First-principles data

compound & symmetry & system & functional & remark & result \\
\hline
regular Si-Si bond site with chlorine added near the interface between SiO2 and a (001)-oriented Si substrate (model 2) & - & distance from interface 1 into the Si: 1.9 Å & hybrid DFT (HSE06) & one site in one model; the passivant doesn't stay bonded at the defect; the defect moves or rebonds away from this site; includes a wider rearrangement of the stack; this method missed its lab check & transition level above valence band of Si (+1/-1) 0.53 eV \\
non-crystalline In–Ga–Zn oxide with [In]:[Ga]:[Zn] = 1:1:2 & - & O atom (bonded to 1 In, 1 Ga and 1 Zn; 2.96 Å from the defect) at an O vacancy holding one H (charge +1; as H on metal; the missing O was bonded to 1 In, 1 Ga and 2 Zn; nearest metals In at 2.0 Å, Zn at 2.3 Å, Zn at 2.4 Å, Ga at 2.7 Å and Zn at 3.5 Å) & LAK on r2SCAN geometries & such values missed their lab check; a learned potential made the glass; includes a lasting rearrangement of the glass & quadrupole coupling C_Q of ¹⁷O 2.99 MHz \\
non-crystalline In–Ga–Zn oxide with [In]:[Ga]:[Zn] = 10:1:1 & - & O atom (bonded to 3 In and 1 Zn; 3.31 Å from the defect) at an O vacancy (charge +2; the missing O was bonded to 4 In; nearest metals In at 2.1 Å, In at 2.4 Å, In at 2.6 Å, In at 2.6 Å and Zn at 3.4 Å) & DFT (r2SCAN) & such values missed their lab check; a learned potential made the glass & quadrupole coupling C_Q of ¹⁷O 2.13 MHz; field-gradient asymmetry η 0.56 \\
breaking of the Ta-O bond in a cluster model of Ta2O5, TaO(OH)2-OTaO(OH)2, on reaction with HF2⁻ in the aqueous phase & - & microsolvated by 3 extra waters, 1 mol/L etchant, metal binds the entering ligand first & ωB97M-V/C-PCM//B3LYP-D4 & this method missed its lab check; no saddle was found, so a constrained structure stands in for it; includes the metal's uptake of water; the metal may hold too few waters; forms with a further bridge, which can be much lower, were left out & Gibbs energy of the fourth transition state relative to the separated reactants (Ta-O breaks, 25 °C) -104.2 kJ/mol \\
α-quartz SiO2 & P3221, trigonal & Si-site C, charge -1, spin 1/2, about C1 symmetry, nucleus: O with 1 C at 1.36 Å and 1 Si at 1.63 Å, 1.36 Å from the atom with the most spin, the lower in isotropic coupling's size of 2 such & r2SCAN on HSE06 geometries & this charge is never the stable one; in a test radical the isotropic part was over 25% off the all-electron value & isotropic ¹⁷O hyperfine coupling a -13.6 MHz; axial ¹⁷O hyperfine coupling b (A∥ = a + 2b) -18.5 MHz \\
gas-phase reaction BCpMe2 → BMe2 + Cp & - & - & PBE0-D3(BJ) & - & shortest B-C distance to the leaving ligand in the reactant 1.611 Å; longest B-C distance to the leaving ligand in the reactant 3.247 Å; total Wiberg-Mayer bond order to the leaving ligand 1.15; relaxed force constant of the bond that breaks 258 N/m; Bader charge on the leaving ligand in the reactant -0.62 e; electronic dissociation energy to unrelaxed fragments 425 kJ/mol \\
a-InGaZnO4 cooled at a rate of 270 × 10¹² K/s & - & In atom (bonded to 6 O; 3.53 Å from the defect) at interstitial H (charge -1; as H on metal; nearest metals Ga at 1.6 Å, Ga at 2.2 Å, In at 2.2 Å, Ga at 2.8 Å and Zn at 3.0 Å) & HSE06 on r2SCAN geometries & such values missed their lab check, which had only other elements; a learned potential made the glass; usually not the lowest form at this charge & quadrupole coupling C_Q of ¹¹⁵In 241 MHz \\
4H-SiC & P63mc & O on C's site next to O on C's site, 4H polytype, charge 0, on the C site with 4 Si at 1.88 to 1.90 Å, atom: Si with 1 O at 1.67 Å, 2 C at 1.87 to 1.89 Å and 1 Si at 2.33 Å, 1.6 Å from the defect & DFT (r2SCAN) & - & Bader charge of Si (ground state) 1.89 e; change in the Bader charge of Si (from the perfect crystal) -0.85 e \\
Ru2NbAl & Fm-3m & - & TASK & not checked against measurements; it has a gap in HSE06, so may be no metal & ballistic conductance per area (across the (001) plane) 0.0175 ×10¹⁵ S/m²; ballistic conductance per area (across the (110) plane) 0.0189 ×10¹⁵ S/m²; ballistic conductance per area (across the (111) plane) 0.0197 ×10¹⁵ S/m²; ballistic conductance per area (mean over all planes) 0.0188 ×10¹⁵ S/m² \\
C in place of one Ti atom 2.2 Å below the Ti(0001) surface & - & - & BEEF-vdW on rescaled rev-vdW-DF2 geometries & the same calculation in rev-vdW-DF2 missed its lab check on pure metals; magnetic, but relaxed without spin; a whole plane shifted sideways, so it may depend on the slab's size; metastable, as a structure with a displaced host atom lies over 1 eV lower; reference state: metastable, as a structure with a displaced host atom lies over 1 eV lower & segregation energy (from the like site 4.5 Å deep, negative if this site is favored) -0.46 eV \\
Mo/Ag(2 ML)/Ru(0001) (single adatom, pseudomorphic film) & - & - & transition-state theory on RPBE & not checked against measurements; a lower route may have been missed; a lower site may have been missed; the adatom is metastable, as it's lower once it enters or rearranges the surface; the added element's arrangement is assumed; the prefactor is assumed, and may be tenfold off & rate per path of hopping in the easiest direction (25 °C) 2.2e+08 s⁻¹; rate per path of hopping in the easiest direction (100 °C) 2.2e+09 s⁻¹; rate per path of hopping in the easiest direction (250 °C) 3.2e+10 s⁻¹; rate per path of hopping in the easiest direction (400 °C) 1.5e+11 s⁻¹ \\
the gas-phase ion-pair formation e⁻ + GaH2(NMe3) → GaH2⁻ + NMe3⁺ + e⁻ & - & - & B2GP-PLYP-D3(BJ)//ωB97X-D3(BJ) & not checked against measurements & thermochemical threshold energy at 0 K 7.61 eV \\
Rh thermal ALD on Rh(211) with Rh(C2H4)2(acac) as precursor and O2 as co-reactant & - & doses: 10 Pa for 2 s then 100 Pa for 10 s, with 5 s purges, acac: acetylacetonate & a mean-field microkinetic model on r2SCAN+rVV10//rev-vdW-DF2 (worse than guessing on published processes) & this model missed its lab check; every site acts as a step edge in the model; the model has no sink for the precursor's carbon, so any that stays limits growth; saturation is unsure, as dense layers rebuild the surface; the slab's lower magnetic state isn't used & lowest temperature of the ALD window (scanned from 50 to 400 °C) 125 °C \\
the Σ11 (113)[1-10] symmetric tilt grain boundary in diamond-cubic Si & - & - & RPA & not checked against measurements; a coarse k-mesh & grain boundary energy 0.533 J/m² \\
clean (111) surface of copper & - & inhibitor layer of butylsilane (bound by SiH3(nBu) → SiC4H11* + ½ H2), lateral cell area: 1.48 nm² & RPBE//r2SCAN+rVV10 & r2SCAN+rVV10 missed its lab check on layers' densities and losses; a denser layer of further products may form & saturation coverage (until sites run out or further molecules gain over 0.8 eV less than the first) 4.7 molecules per nm² \\
rutile TiO2 supercell (8 formula units) with 1 In and 1 P substituting for Ti atoms & - & lowest-energy configuration in the search, zero-stress geometry, symmetry Cm & DD-PBE0 on r2SCAN+rVV10 geometries & not checked against measurements & calculated band gap 3.57 eV \\
first transition state in the aqueous cleavage of the Ge-O bond of GeH(GeH3)2-OH (a cluster model of germanium) by HF & - & 3 further explicit waters, etchant at 1 mol/L, associative path; at this point: Ge-F forms and 4 H transfers & ωB97M-V/SMD//B3LYP-D4 & - & Ge-O Wiberg bond order (bond to the leaving group) 0.53; intrinsic atomic orbital charge on the central Ge 0.58 e; intrinsic atomic orbital charge on the leaving O -0.87 e; Ge-F Wiberg bond order (forming bond) 0.22 \\
amorphous Si3N4 surface with 4.3 NH2 nm⁻² and 4.3 NH nm⁻² & - & reaction N-H* + SiMe3(NEt2) → N-SiMe3* + HNEt2 (SiMe3(NEt2) = (diethylamino)trimethylsilane), lateral cell area: 1.16 nm² & rev-vdW-DF2//r2SCAN+rVV10 & not checked against measurements; its edge-sharing tetrahedra may be unusually reactive; one patch of a glass that a learned potential made; the slab has a lower form & reaction energy (from the separated reactants to the adsorbed products) -0.86 eV; reaction energy (from the separated reactants to the separated products) -0.29 eV; reaction energy (from the separated reactants to the separated products, with the surface annealed) -0.45 eV; desorption energy of the gaseous product 0.57 eV \\
gaseous RuBr & - & name: ruthenium monobromide & ωB97M-V without VV10//ωB97X-D3(BJ) & not checked against measurements & mean static electronic polarizability 9.33 Å³ \\
amorphous indium-gallium oxide (1:5 In:Ga) & - & O atom (bonded to 3 Ga at 1.84 to 1.98 Å) (the 2nd highest in coupling of 4 such), pristine structure from quench run 1 & LAK on r2SCAN geometries & such values missed their lab check; a learned potential made the glass & quadrupole coupling C_Q of ¹⁷O 5.80 MHz \\
SiFI3 adsorbed at the (011) face of IrSi with Si termination (axis convention b < a < c) & - & - & rev-vdW-DF2 & some starts fell apart, so it may be short-lived & shortest bond from adsorbate I to surface Ir 3.04 Å; F-Si bond length within the adsorbate 1.60 Å; longest Si-I bond length within the adsorbate 2.49 Å \\
Ru(CH3NC(CH3)NCH2)(Me-amd) adsorbed on Ru/Si-terminated CsCl-type RuSi(110) & - & Me-amd: N,N'-dimethylacetamidinate & rev-vdW-DF2 & - & longest C-C bond length within the adsorbate 1.51 Å \\
dissociation of adsorbed SiHBr3 into SiBr3* and H* on Si-terminated Mo3Si(110) & - & - & harmonic transition-state theory on optB88-vdW//rev-vdW-DF2 & the same calculation in rev-vdW-DF2 missed its lab check on barriers; the barrier may be too low, as DFT didn't follow the whole path; it probably has a faster way to split & log10 of the forward rate constant in s⁻¹ (200 °C) 9.4; log10 of the forward rate constant in s⁻¹ (300 °C) 10.0; log10 of the forward rate constant in s⁻¹ (400 °C) 10.4; log10 of the backward rate constant in s⁻¹ (300 °C, per site at unit coverages) 0.5; log10 of the reaction probability per collision from the gas (300 °C) -1.5 \\
RuCp2 adsorbed on bare rutile SnO2(110) & - & coverage 0.78 per nm², intact & RPBE-D3//r2SCAN+rVV10 & not checked against measurements; depends on the slab's thickness & adsorption energy (negative if bound) -0.95 eV \\